- Ca2MgIn (P4/mmm): r2SCAN computed E_gap 0.00 eV